Calculated properties

Task: estimate the r²SCAN result for CaAg₅Ga₂ (Immm).
Answer: absolute value of eQV_zz/h at the gallium nucleus 24.4 MHz and highest Ga NQR frequency 12.4 MHz

Q: What does r²SCAN+U give for SrMg₂NiF₈ (Cmmm)?
A: The absolute value of eQV_zz/h at the magnesium nucleus is 6.62 MHz, the highest Mg NQR frequency is 1.80 MHz, the principal component of the electric field gradient at the nickel site is 2.68 ×10²¹ V/m², the asymmetry parameter of the electric field gradient at Ni is 0.07, the absolute value of eQV_zz/h at the nickel nucleus is 10.5 MHz and the highest Ni NQR frequency is 5.24 MHz.